Calculated properties

WC predicts that the (100) surface plane of InGa₂N₃ in Cmc2₁, orthorhombic (5.0 Å film) (remark: doubtful: it includes the strain energy of another functional's geometry) has a surface energy γ of 1.86 J m⁻². DFT-PBEsol gives the (11-20) surface plane of AlBNP in P3m1, trigonal (6.3 Å film) (remark: doubtful: it includes the strain energy of another functional's geometry) a surface energy γ of 1.43 J m⁻². DFT-PBEsol predicts that the (100) surface plane of Al₅P₄As in Imm2, orthorhombic (5.8 Å film) has a surface energy γ of 1.01 J m⁻². PET-OMAD-S (machine-learned potential) predicts that the (100) surface of Ni2Si in Pnma (9.8 Å film) has a surface energy γ of 2.05 J m⁻². rev-vdW-DF2 predicts that the (100) surface plane of LaPd₂Sb₂ in P4/nmm, tetragonal (9.3 Å film) (remark: doubtful: it includes the strain energy of another functional's geometry) has a surface energy γ of 0.86 J m⁻². WC predicts that the (010) surface plane of HfTiSe₄ in Pc, monoclinic (19.4 Å film) (remark: doubtful: it includes the strain energy of another functional's geometry) has a surface energy γ of 0.99 J m⁻². PBEsol+D3 predicts that the (10-10) surface plane of MgZnO₂ in R-3m, rhombohedral (4.3 Å film) (remark: doubtful: it includes the strain energy of another functional's geometry) has a surface energy γ of 2.70 J m⁻². DFT-PBEsol predicts that the (11-20) surface plane of In₂PSb in R3m, rhombohedral (4.4 Å film) has a surface energy γ of 0.40 J m⁻². PW91 predicts that the (010) surface of TiNbSi4 in P21/m (7.1 Å film) (remark: doubtful: it includes the strain energy of another functional's geometry) has a surface energy γ of 1.39 J m⁻². DFT (LDA) gives the (010) surface plane of NbW in Cmme, orthorhombic (4.6 Å film) (remark: doubtful: it includes the strain energy of another functional's geometry) a surface energy γ of 3.03 J m⁻². DFT (LDA) gives the (101) surface of BaMn2Sb2 in I4/mmm (8.4 Å film) (remark: not the ground state; doubtful: it includes the strain energy of another functional's geometry) a surface energy γ of 0.48 J m⁻². DFT-PBEsol predicts that the (10-10) surface plane of ScAlN₂ in R-3m, rhombohedral (3.5 Å film) has a surface energy γ of 2.33 J m⁻². PET-OMat-S (machine-learned potential) predicts that the (100) surface plane of LaFeSi in P4/nmm, tetragonal (8.1 Å film) has a surface energy γ of 1.21 J m⁻². DFT-PBE predicts that the (110) surface plane of fluorite-type cobalt disilicide (7.5 Å film) (remark: doubtful: it includes the strain energy of another functional's geometry) has a surface energy γ of 1.69 J m⁻². DFT-PBEsol predicts that the (110) surface plane of Ti₂CoAl₃ in P4mm, tetragonal (4.1 Å film) has a surface energy γ of 1.75 J m⁻². WC gives the (111) surface plane of Cu3Au-type AuAg₃ (7.2 Å film) (remark: doubtful: it includes the strain energy of another functional's geometry) a surface energy γ of 1.05 J m⁻².